{"compound": "NiHf3O", "space_group": "Cmcm", "method": "HISS", "density of states N(E) averaged over approximately E_F ± 0.2 eV [states/eV per atom]": 0.424}
{"compound": "RhMgF6", "space_group": "P3", "method": "r2SCAN meta-GGA", "enthalpy of formation [eV atom⁻¹]": -2.46}
{"compound": "SiO2", "space_group": "P21/c", "system": "-0.75% biaxial strain in the (100) plane", "method": "HSE06 hybrid DFT", "electron effective mass m* [m₀]": 0.56, "measured": "SiO2 (amorphous): electron mass = 0.5 m_e (film, tunnelling effective mass, thermally grown thin oxide, Fowler-Nordheim tunnelling)"}
{"compound": "Cu2MgF8", "space_group": "I422", "method": "B3PW91", "calculated bandgap energy [eV]": 3.65}
{"compound": "langasite-type Ca3Al3Si2NbO14", "method": "revTPSS", "mean atomic volume [A^3/atom]": 12.0}
{"compound": "GaAgOS", "space_group": "P2_1/c", "method": "WC", "hole eff. mass (directional harmonic avg.) [m₀]": 0.989}
{"compound": "CuNi3Co3", "space_group": "Cm", "method": "DFT (PBEsol)", "magnetization M [Bohr magnetons per atom]": 0.97}
{"compound": "ZrHfBa2F12", "space_group": "C222", "method": "r2SCAN meta-GGA", "remark": "doubtful", "electron effective mass m* [m₀]": 8.38}
{"compound": "Ru2IrO6", "space_group": "P-3m1", "system": "-0.8% biaxial strain in the (0001) plane", "method": "HSEsol+SOC", "calculated bandgap energy [eV]": 0.00}
{"compound": "MgPbP2", "space_group": "I-42d", "method": "r2SCAN meta-GGA", "electron effective mass m* [m₀]": 0.10}
{"compound": "CdMgSeTe", "space_group": "R3m", "system": "+1% (10-10) biaxial strain", "method": "r2SCAN meta-GGA", "energy difference ΔE with respect to the unstrained lattice [meV atom⁻¹]": 1.141, "average in-plane normal stress (+ tensile, − compressive) [GPa]": 0.658}
{"compound": "InSc2Se", "space_group": "P6_3/mmc", "method": "sX-LDA", "calculated bandgap energy [eV]": 0.00}
{"compound": "C28H30O2S2", "space_group": "P-1", "method": "rVV10", "calculated E_g (direct) [eV]": 0.745}
{"compound": "W2Ta3CN4", "space_group": "P3m1", "method": "r2SCAN meta-GGA", "elastic stiffness constant C33 [GPa]": 825.4, "elastic stiffness constant C44 [GPa]": 218.9, "Poisson's ratio (Hill)": 0.234, "longitudinal acoustic velocity (polycrystalline average) [km s⁻¹]": 6.725, "S-wave velocity of the polycrystalline material [km s⁻¹]": 3.963, "elastic-constant Debye temperature T_D [K]": 595.1}
{"compound": "Ru3Nb", "space_group": "I4/mmm", "method": "optB88-vdW", "mean atomic volume [A^3/atom]": 14.8}
{"compound": "ZnCd3Mg2O6", "space_group": "P2/m", "system": "uniaxially strained by -1% along [010]", "method": "PBE0@PBE", "calculated bandgap energy [eV]": 2.24}
{"compound": "Hg4PbS5", "space_group": "P3m1", "method": "PET-OMAD-S (machine-learned potential)", "min. optical phonon freq. at Γ (imag. as negative) [1/cm]": -25.90}
{"compound": "Zr2Pr2O5S2", "space_group": "I4/mmm", "method": "HSE06 hybrid DFT", "largest on-site spin moment [μB]": 1.903}
{"compound": "Cu2K4AsSb", "space_group": "Amm2", "system": "uniaxially strained by -2% along [100]", "method": "r2SCAN meta-GGA", "electron effective mass m* [m₀]": 0.39}
{"compound": "CuAu-ordered Ga2PAs", "system": "+1% (001) biaxial strain", "method": "GW (G₀W₀@PBE)", "calculated E_g (direct) [eV]": 1.502, "measured": "GaP0.5As0.5 (alloy, F-43m): smallest direct gap = 2.04 eV (polycrystal, 1e+17 carriers per cm³, 300 K, electroreflectance)"}
{"compound": "ZnIrH6", "space_group": "R-3", "method": "RPA@r2SCAN", "enthalpy of formation [eV atom⁻¹]": 0.40}
{"compound": "Ag2Al", "space_group": "Immm", "method": "SevenNet-l3i5 (machine-learned potential)", "mean atomic volume [A^3/atom]": 17.0}
{"compound": "Rb4ZnCdGeSn", "space_group": "Cm", "system": "ordered Cm structure with 50% unlike-atom pairs", "method": "HSE06 hybrid DFT", "calculated bandgap energy [eV]": 0.81}
{"compound": "Mo3Zr4", "space_group": "I4/mmm", "method": "PET-OMat-S (machine-learned potential)", "enthalpy of formation [eV atom⁻¹]": 0.02}